Ca2Al2O5 (C2A) (Ima2, No. 46)
functional: diffusion Monte Carlo on cohesion (with LDA's fixed nodes)
cohesive energy by diffusion Monte Carlo: 6.04 eV per atom

HgAs2O6 (P-31m), (10-12) surface
functional: r2SCAN
surface energy: 0.64 J/m2

Rh2CrSn (I4/mmm, No. 139)
functional: r2SCAN
formation energy: -0.41 eV/atom

Y5Zr3N8 (R-3m, No. 166)
functional: r2SCAN
volume: 13.5 Å³/atom

Fe5CoGa2 (P-4m2, No. 115), double counting: fixed, bands: r2scan, kelvin: 600
functional: r²SCAN+DMFT at 600 K with a fixed double counting
magnetic ions' share of the states at the poorer edge of the gap by DMFT, taken as 0 if there is no gap or a wide band sets it: 0.00 %
mean lasting moment of the Fe atoms by DMFT: 1.59 μB

AgSbTe (Pnma, No. 62)
functional: r²SCAN+rVV10
volume: 32.6 Å³/atom

CaBe2Ge2-type SrPd2Sb2(201)
functional: r2SCAN
surface energy: 0.77 J/m2

Ir3Ge (I4/mcm)
functional: r2SCAN
magnetic moment: 0.00 μB/atom

CoNi (R-3m, No. 166)
functional: r2SCAN
shear modulus: 99 GPa
Young's modulus: 260 GPa
observed: CoNi (fcc, Fm-3m): shear modulus 69.6 GPa, Young's modulus 183.4 GPa (tensile test)

Be2PN3 (Cmc21, No. 36)
functional: derived from r²SCAN and from AFQMC on cohesion (with the RPA's size correction)
cohesive energy by AFQMC per volume: 0.687 eV/Å³

MgMn2SnO6 (R3, No. 146), double counting: fixed, bands: pbesol, kelvin: 600
functional: PBEsol+DMFT at 600 K with a fixed double counting, paramagnetic
paramagnet's gap by DMFT: 1.46 eV
paramagnet's largest lasting local moment along one axis by DMFT: 4.72 μB
largest instantaneous local moment along one axis by DMFT: 4.75 μB

LiAlSe2 (lithium aluminum diselenide) (I-42d, No. 122)
functional: r2SCAN
density: 3.43 g/cm³
energy above competing phases: -101 meV/atom
cohesive energy: 3.82 eV/atom